| crystal | space group | method | result |
|---|---|---|---|
| Gd5Ir2 | C2/c, No. 15 | r2SCAN | K_0 64 GPa |
| Hf5CuSb3 | P63/mcm | r2SCAN | mean ε2 over 800–2500 nm (interband only, no Drude term) 37 |
| EuRh3C | Pm-3m, No. 221 | r2SCAN | number of electrons in occupied 2p states per C atom 3.1; occupied C 2p band centre relative to E_F -5.42 eV |
| Sc7Ni2S2 | Imm2, No. 44 | r2SCAN | magnetisation μ_0M 0.034 T; spin polarization at the Fermi level 9 % |
| LaYRh | P21/c, No. 14 | r2SCAN | electric field gradient V_zz at Rh -6.38 ×10²¹ V/m²; quadrupole asymmetry parameter for rhodium 0.45 |
| CsRbZrF6 | P-31c, No. 163 | r2SCAN | electric field gradient V_zz at F 2.06 ×10²¹ V/m²; quadrupole asymmetry parameter for fluorine 0.10 |
| IrAl3 | P42/mnm, No. 136 | r2SCAN | total DOS at the Fermi energy calculated with SOC 0.06 per eV per atom; cohesive energy E_c including the spin-orbit interaction 4.89 eV per atom |
| Ti5AgGa3 | P63/mcm, No. 193 | r2SCAN | NN Ti–Ga separation 2.58 Å; d_NN(Ag–Ag) 2.71 Å; d_NN(Ti–Ti) 2.71 Å |